DFT results

Crystal  Symmetry  Theory  Result
Pd3Ag5  R-3m  DFT (r2SCAN)  formation energy -0.07 eV per atom
tetragonal In2SnTe4 (indium tin telluride)  I-4, tetragonal  HSE06 with spin-orbit coupling where it matters, averaged at 300 K, over all directions  avg. mh* at the HSE06 level 0.53 m_0
trigonal ZnSb4Te7  P-3m1, trigonal  hybrid DFT (HSE06)  calculated Eg^dir 0.28 eV; calculated E_gap with SO coupling 0.10 eV
triclinic Pd13Al2 intermetallic  P-1, triclinic  DFT (r2SCAN)  calculated density 10.81 g/cm³; energy relative to competing phases 19 meV/atom; cohesive energy 4.38 eV per atom; Fermi-level density of states 1.06 per eV per atom